Simulation summary

- CSi in P63mc, #186, substitutional Ga on the Si site at the C core of the basal 90° Shockley partial dislocation, 4H polytype, Burgers vector 1/3⟨1-100⟩, line along ⟨11-20⟩, glide plane (0001), core structure: glide set, with the double-period reconstruction, one defect per 12.3 Å of line: r2SCAN shortest interatomic distance to Ga at the core in charge state -1 2.01 Å, Löwdin charge on Ga at the dislocation core in charge state -1 0.55 e, distance of the lowest-energy site from the dislocation core centre, charge state -1 3.6 Å, excess Voronoi cell volume in the defect-free core at its preferred segregation site (charge state -1) 6.5 %
- an extra Ga atom in amorphous Si2N2O, charge +3, mean over cells' lowest sites: r2SCAN (remark: this method missed its lab check; a learned potential made the glass; the guest binds to a flaw of the glass in some cells) shortest Ga–X distance (X = any atom) 1.80 Å